CaAl2ThO6 (No. 51)
functional: HSE06 hybrid DFT
calculated smallest direct gap: 6.12 eV
D_calc: 6.71 g/cc
energy above the lowest-energy combination of other phases: 42 meV per atom

CsKPdAs2 (No. 63)
functional: HSEsol
net magnetization: 0.0 μB per atom

AgP3Se6 (No. 146)
functional: r2SCAN+rVV10
exfoliation energy per unit area: 16.8 meV Å⁻²

V2Br5Cl (No. 1)
functional: r2SCAN+U+rVV10
formation enthalpy: -1.1 eV per atom

K2Li14Zr3O14 (No. 71)
functional: r2SCAN meta-GGA
D_calc: 3.18 g/cc
energy above the lowest-energy combination of other phases: -16 meV per atom
energy of cohesion: 4.94 eV per atom

GdNi2B2 (I4/mmm)
functional: r2SCAN meta-GGA
maximum local magnetic moment: 7.12 Bohr magnetons
μ_0M_s: 1.53 T
Fermi-level spin polarization magnitude: 27 %
magnetic energy difference ΔE = E_other − EFM (lowest-energy other order): 46 meV per magnetic atom

Y3RhTe4 (No. 9)
functional: r2SCAN+rVV10
formation enthalpy: -1.5 eV per atom

zirconium titanate (No. 58)
functional: r2SCAN+rVV10
D_calc: 4.40 g/cc
energy of cohesion: 7.25 eV per atom
experiment: ZrTiO4 (orthorhombic, Pbcn): density = 5.15 g/cm³ (theoretical density from unit cell)

Ba3H5Cl (No. 160)
functional: HSE06 hybrid DFT
calculated smallest direct gap: 3.13 eV

Rb2Co2O5 (No. 43)
functional: r2SCAN+U
net magnetization: 0.0 μB per atom

Hf2Ir2SnTe (No. 122)
functional: GGA-PBE
calculated smallest direct gap: 0.50 eV

Ba2Hf3O8 (No. 12)
functional: r2SCANh
calculated smallest direct gap: 5.58 eV
calculated electronic band gap Eg with SOC included: 5.52 eV
D_calc: 7.33 g/cc
energy above the lowest-energy combination of other phases: 106 meV per atom

CaC2O5 (No. 167)
functional: r2SCAN meta-GGA
D_calc: 3.09 g/cc
energy above the lowest-energy combination of other phases: 414 meV per atom
energy of cohesion: 5.54 eV per atom

BaSrFe4O8 (P-31m)
functional: GGA-PBE
D_calc: 4.59 g/cc
energy above the lowest-energy combination of other phases: -59 meV per atom
energy of cohesion: 5.31 eV per atom

BeB2O4 (No. 7)
functional: r2SCAN meta-GGA
formation enthalpy: -2.7 eV per atom

Be(BF4)F (P31c)
functional: r2SCAN, of the electrons alone, at long wavelengths
index of refraction (n): 1.243
optical anisotropy Δn: 0.001

Hf3Au2 (No. 129)
functional: r2SCAN meta-GGA
D_calc: 15.46 g/cc
energy above the lowest-energy combination of other phases: 27 meV per atom
energy of cohesion: 5.67 eV per atom
Fermi-level density of states: 0.41 per eV per atom

TlYI4 (No. 13)
functional: r2SCAN meta-GGA
mean atomic volume: 47 Å^3/atom

claudetite II (arsenic trioxide)
functional: r2SCAN+D4
calculated energy gap: 3.7 eV
experiment: band gap = 4.0 eV (monoclinic)

LiNi3O4 (No. 221)
functional: r2SCAN meta-GGA
D_calc: 6.06 g/cc
energy above the lowest-energy combination of other phases: 68 meV per atom
energy of cohesion: 4.65 eV per atom
Fermi-level density of states: 0.28 per eV per atom

LiScZrO4 (P21)
functional: HSE06 hybrid DFT
calculated energy gap: 6.0 eV

NaCuSe (P4/nmm)
functional: GGA-PBE
D_calc: 4.74 g/cc
energy of cohesion: 3.00 eV per atom
Fermi-level density of states: 0.00 per eV per atom

half-Heusler TiPdSn (No. 216)
functional: GGA-PBE
D_calc: 7.56 g/cc
energy above the lowest-energy combination of other phases: -67 meV per atom
energy of cohesion: 4.64 eV per atom

zirconium monosilicide (No. 225)
functional: GGA-PBE
D_calc: 5.04 g/cc
energy above the lowest-energy combination of other phases: 242 meV per atom
energy of cohesion: 6.08 eV per atom
Fermi-level density of states: 0.24 per eV per atom
experiment: ZrSi (B27 orthorhombic, Pnma): density = 5.56 g/cm³

RbTlBr3 (No. 2)
functional: HSE06 hybrid DFT
calculated smallest direct gap: 2.85 eV

Li3Ru6Zn2P6 (No. 139)
functional: r2SCAN meta-GGA
mean atomic volume: 15 Å^3/atom

Mn3GaH (No. 99)
functional: r2SCAN meta-GGA
maximum local magnetic moment: 2.79 Bohr magnetons
μ_0M_s: 0.00 T
Fermi-level spin polarization magnitude: 0.0 %
magnetic energy difference ΔE = E_other − EFM (lowest-energy other order): -40 meV per magnetic atom

Cs2GeBr6 (No. 225)
functional: GGA-PBE
net magnetization: 0.0 μB per atom

HfAuAl (No. 160)
functional: r2SCAN meta-GGA
mean atomic volume: 19 Å^3/atom

Sc2Rh5ZnB2 (No. 123)
functional: r2SCAN meta-GGA
net magnetization: 0.0 μB per atom

V3CoB2 (No. 38)
functional: r2SCAN meta-GGA
mean atomic volume: 10 Å^3/atom

Hg2P2Se6 (C2/c)
functional: r2SCAN+D4
D_calc: 6.03 g/cc
energy above the lowest-energy combination of other phases: -31 meV per atom
experiment: density = 6.2 g/cm³ (monoclinic, calculated from X-ray cell)